{"compound": "LiTlF4", "space_group": "I41/a", "method": "DFT (r2SCAN)", "ratio of bulk modulus to shear modulus": 3.53, "longitudinal acoustic velocity [km s⁻¹]": 4.21, "transverse acoustic velocity [km s⁻¹]": 1.91, "Debye-averaged speed of sound [km s⁻¹]": 2.15, "TD [K]": 282, "minimum lattice thermal conductivity κ_min [W m⁻¹ K⁻¹]": 0.86}